Task: estimate the DFT (r2SCAN) result for migration of the S_O–V_O pair in rutile stannic oxide (path: the lowest for long-range travel along one line, charge +2) (remark: a rival form or path lies close; not checked against measurements).
Answer: lowest principal value of the migration dipole tensor, P_saddle − ⟨P_ground⟩ with the ground state averaged over its orientations (positive when it dilates the lattice) -16.1 eV, intermediate principal value of the saddle-point elastic dipole tensor relative to the orientation-averaged ground state (positive = expansive) 5.1 eV and max. principal value of the migration dipole tensor, transition state minus orientational average of the ground state (> 0 for expansion) 13.0 eV

Task: estimate the HSE06 on r2SCAN+rVV10 geometries result for Hf0.5Zr0.5O2 + 12.5 at.% Al (cation basis), orthorhombic Pbca, antipolar, with 3.12% of O sites empty to balance the dopant charge (epitaxially strained to the (001) plane of the polar phase at 0% biaxial strain, in its own lowest-energy orientation, single Hf14Zr14Al4O62 SQS) (remark: not checked against measurements; a more distorted form of the stress-free polar phase is lower).
Answer: highest occupied energy level vs. that of the ferroelectric Pca2_1 film, aligned on the anions 0.09 eV and E_CBM − E_CBM(polar Pca21 film), aligned at the anions 0.50 eV

Task: estimate the r2SCAN on r2SCAN+rVV10 geometries result for a C atom (bonded to H, 2 C and Hf; one of 5 alike) of intact adsorbed HfCp(NMe2)3 on bare Pt(111) (coverage 0.94 per nm²) (remark: the hole is probably overscreened in this small cell; a charge-transfer final state, so the main line may lie higher).
Answer: q_Bader(C) with the core hole (hole charge included) -1.28 e and Bader electron gain ΔN of the adsorbate in response to core ionization (overestimates the transferred charge) 0.78

Task: estimate the HSE06 + transition-state theory with a kT/h prefactor result for a gallium dangling bond back-bonded to three arsenic atoms near the interface of Al2O3 with the (110) surface of In0.5Ga0.5As (1.2 Å into the In0.5Ga0.5As from interface 1, the upper (110) face of In0.5Ga0.5As against Al2O3, total charge 0, reaction: Ga-H + H2O → Ga-OH + H2) (remark: one path at one site in one model; not checked against measurements).
Answer: decadic logarithm of the forward rate constant in 1/s, corrected for zero-point energy, at 125 °C 2.8 and decadic logarithm of the forward rate constant in 1/s, corrected for zero-point energy, at 400 °C 7.2

Task: estimate the DFT (r2SCAN) result for interstitial H in the near-interface region of the Al2SiO5/GaN(0001) system (GaN side of interface 2, 5.1 Å in, N face (000-1) against Al2SiO5, bonds to 1 N when q = +1, to 3 Ga when q = -1) (remark: one site in one model; the same calculation in HSE06 missed its lab check).
Answer: defect effective U parameter centered on charge state 0 -2.26 eV

Q: What does r2SCAN on r2SCAN+rVV10 geometries give for a C atom (in C4H12N2Si; bonded to 3 H and N; one of 3 alike) of the adsorbed product of the step N-SiH(NMe2)2* + H → N-SiH(NMe2)(NMeCH2)* + H2 (earlier: SiH(NMe2)3 binds at N-H and loses NMe2 as HNMe2) on β-Si3N4(0001) surface with 6.0 NH2 and 6.0 NH groups per nm² (surface coverage 0.67 nm⁻²) (remark: the product may have lower forms)?
A: The ground-state q_Bader(C) is 0.36 e, the q_Bader(C) with the core hole (hole charge included) is -0.74 e, the Bader electron gain ΔN of the adsorbate in response to core ionization (overestimates the transferred charge) is 0.09 and the difference between the highest and lowest initial-state C 1s shifts of like atoms is 0.24 eV.

Task: estimate the DFT (PBEsol) result for a single Au adatom on Ir(110).
Answer: shortest distance to an Ir atom at the transition state of the lowest-barrier hop 2.58 Å, transition-state height above the clean surface's topmost atom, for the lowest-barrier hop 1.74 Å, Bader charge at the saddle point of the lowest-barrier hop -0.12 e and abs(m_s) of the adatom from Hirshfeld partitioning, saddle point of the lowest-barrier hop 0.00 Bohr magnetons

Task: estimate the r2SCAN on HSE06 geometries result for Ru on Zn's site in wurtzite ZnO (P63mc) (charge 0, spin 2, about Cs symmetry, nucleus: Zn with 4 O at 1.96 to 1.97 Å, 3.15 Å from the atom with the most spin, mean of 2 alike) (remark: the isotropic part lacks core polarization).
Answer: ⁶⁷Zn Fermi contact parameter a -0.85 MHz and Zn-67 anisotropic HFCC A_dip (A∥ = A_iso + 2A_dip) -0.27 MHz

Q: What does HSE06 on r2SCAN geometries give for a Ga atom (neighbours O at 1.82, 1.83 and 1.87 Å; H at 1.65 Å; nearest metal Ga at 3.07 Å; 1.65 Å from the defect) at interstitial H (charge -1; as H on metal; nearest metals Ga at 1.7 Å, In at 2.1 Å, Zn at 3.5 Å, Ga at 3.6 Å and Ga at 3.8 Å) in amorphous oxide with a metal composition of In:Ga:Zn = 1:2:1 (remark: such values missed their lab check; a learned potential made the glass; usually not the lowest form at this charge; includes a lasting rearrangement of the glass)?
A: The ⁷¹Ga quadrupolar coupling constant C_Q is 4.1 MHz and the EFG asymmetry parameter η is 0.43.

Q: What does HSE06 ΔSCF give for an O atom (bonded to 3 Al at 1.90 to 1.93 Å; 2.5 Å from the defect's centre; 2.1 Å into the amorphous Al2O3 from the interface at the C face (000-1) of 4H-SiC) at an O vacancy (charge 0; 2.1 Å into the amorphous Al2O3 from the interface at the C face (000-1) of 4H-SiC) in a stack of Al2O3 on 4H-SiC(0001) (remark: atoms' shifts narrowly missed their lab check; one small model of the interface)?
A: The O 1s chemical shift relative to the same atom in the absence of the defect is -0.13 eV.

Task: estimate the DD-PBE0 on HSE06 geometries result for the Mg-Ta pair (Mg_Hf–Ta_Hf) in monoclinic hafnium dioxide (P2_1/c) (charge 0, spin 1/2, about C1 symmetry, nucleus: O with 1 Mg at 2.16 Å and 2 Hf at 2.17 to 2.23 Å, with the most spin) (remark: this charge is never the stable one).
Answer: isotropic hyperfine parameter a for ¹⁷O -42.7 MHz, axial component of the ¹⁷O hyperfine tensor, (A∥ − A_iso)/2 -126 MHz, e²qQ/h for ¹⁷O -15.0 MHz and net unpaired spin inside the atomic Voronoi polyhedron 0.863 electrons

Task: estimate the HISS result for interstitial B in alpha-quartz SiO2 (P3221) (net spin 0 μB at charge +1 and 1 μB at charge 0, in a metastable form at charge 0) (remark: one charge is never the lowest (negative U)).
Answer: ΔQ (+1/0) 5.36 amu^½ Å and maximum atomic displacement between charge states +1 and 0 0.41 Å

Task: estimate the r2SCAN on r2SCAN+rVV10 geometries result for a Si atom (in Cl5Si2; bonded to 3 Cl and Si) of the adsorbed product of the step Ge-H* + Si2Cl6 → Ge-Si(SiCl3)Cl2* + HCl (SiCl3 = trichlorosilyl) on Ge(100)-(2×1), with one H on each dimer atom (coverage 0.78 per nm²) (remark: the product may have lower forms).
Answer: ground-state q_Bader(Si) 2.04 e, q_Bader(Si) with the core hole (hole charge included) 1.34 e and Bader electron gain ΔN of the adsorbate in response to core ionization (overestimates the transferred charge) 0.33

Q: What does r2SCAN ΔSCF on r2SCAN+rVV10 geometries give for a C atom (bonded to 2 H and 2 C, and to W of the surface) of intact adsorbed butanal on pristine W(110) (surface coverage 0.88 nm⁻²) (remark: its lab check passed, but had no case like this)?
A: The C 1s binding energy (referenced to the Fermi level, calibrated to one measured line) is 285.14 eV.

Task: estimate the DFT (r2SCAN) result for TaN (tantalum mononitride) (P-6m2) (WC-type crystal, [0001] shear loading on (11-20), cell otherwise free to relax) (remark: past the first instability in r2SCAN).
Answer: d(Ta–N) of the most stretched bond at shear strain γ = 17.5% 2.443 Å, d(Ta–N) of the most stretched bond at shear strain γ = 21% 2.495 Å, d(Ta–N) of the most stretched bond at shear strain γ = 24.5% 2.549 Å and d(Ta–N) of the most stretched bond at shear strain γ = 28% 2.603 Å

Q: What does r2SCAN+rVV10//rev-vdW-DF2 give for the reaction SiH3CH3* → CH3* + SiH3* on Ni-terminated δ-Ni2Si(100) (axes b < a < c) precovered with 2.9 PF3 per nm² (supercell area of 1.05 nm²) (remark: not checked against measurements; it may split as it lands; the layer rearranges into a higher form than its reference, and a lower one may exist)?
A: The ΔE_rxn (species adsorbed separately) is -0.21 eV.

Q: What does HSE06 on r2SCAN geometries (VASP) give for interstitial Cu at the single Shockley stacking fault (3,1) on (0001) in SiC (P63mc) (4H polytype, Zhdanov numbers counted towards the Si face, charge +1) (remark: not checked against measurements; uncertain by about 0.005 eV from the potential step across the fault)?
A: The segregation energy E_fault − E_far for the lowest site near the polar fault's middle, with E_far taken on the side where the guest's energy is lower is 0.014 eV.

Task: estimate the ωB97X-D3(BJ) result for the reactant complex for gas-phase abstraction from Ti(CH3)Cl3 by atomic oxygen to give Ti(CH2)Cl3 and OH (triplet state).
Answer: entropy change from the isolated reactants at 298 K and 1 bar -96.6 J/(mol K), length of the additional Ti-O bond between the two reactants 1.80 Å, Mayer bond index of the additional Ti–O bond joining the two reactants 1.18, Hirshfeld fragment charge (first reactant) 0.19 e and α minus β electron population on the first reactant's atoms 1.11

Task: estimate the DFT (r2SCAN) result for an O atom (bonded to 2 Ga and 1 Zn; 3.36 Å from the defect) at an O vacancy (charge 0; the missing O was bonded to 2 Ga and 1 Zn; nearest metals Ga at 1.4 Å, Ga at 1.5 Å, Zn at 2.1 Å, Zn at 3.1 Å and Ga at 3.1 Å) in amorphous Ga-Zn-O with Ga:Zn = 2:1 (remark: such values missed their lab check; a learned potential made the glass).
Answer: C_Q(¹⁷O) 5.86 MHz and EFG asymmetry parameter η 0.81

Task: estimate the DFT (r2SCAN) result for Co diffusing by the vacancy mechanism in ScAl (Pm-3m) (on the Sc sublattice, in a pair with one Sc vacancy).
Answer: Bader atomic charge of cobalt in the transition-state configuration -1.62 e, magnetic moment of Co at the transition state 1.47 Bohr magnetons, relaxation volume ΔV_rel at the transition state -16.0 Å3, minimum Co-Al distance at the transition state 2.41 Å and minimum Co-Sc distance at the transition state 2.89 Å

Task: estimate the r2SCAN + T-matrix and Boltzmann transport result for a vacancy on the Sb sublattice of zinc-blende gallium antimonide (1E20 defects/cc, defect charge +1, free-carrier scattering off) (remark: this method missed its lab check on dopants that give free carriers; the defect's scattering is probably a little low; a lower structure may have been missed; this charge state may not be the stable one).
Answer: suppression of the phonon thermal conductivity at 300 K 73 % and excess thermal resistivity at 300 K 76 m K/kW

Task: estimate the HISS result for fluorine substituting for oxygen in amorphous InGaZnO4 generated with a cooling rate of 3 K/ps (remark: a learned potential made the glass; not checked against measurements; some of the neutral vacancies are shallow in r2SCAN, and may ionise in a larger cell).
Answer: standard deviation over sites of the Fermi level, counted upwards from the conduction band minimum, at which the ion takes two electrons and parts into a neutral O vacancy and a distant ion (charge +1) 0.21 eV

Task: estimate the PBEsol ΔSCF on r2SCAN geometries result for the Ga-La pair (Ga_Zr–La_Zr) in m-zirconium oxide (charge -2, atom: Ga with 6 O at 1.89 to 2.18 Å, part of the defect) (remark: such values missed their lab check, which had only other elements).
Answer: Ga 2p core-level binding energy shift relative to substitutional Ga on the Zr site in charge state -1 -0.29 eV

Task: estimate the PBEsol on HSE06 geometries result for Co on the Mg site (Co_Mg) in MgO (magnesia) (Fm-3m) (charge 0, spin 3/2, about D2h symmetry, nucleus: Mg with 6 O at 2.09 to 2.10 Å, 4.21 Å from the atom with the most spin, mean of 6 alike) (remark: a mean over unlike nuclei or directions; another electronic state than HSE06's; the isotropic part lacks core polarization).
Answer: A_iso(²⁵Mg) -0.84 MHz and ²⁵Mg axial hyperfine parameter b (A∥ = a + 2b) -0.13 MHz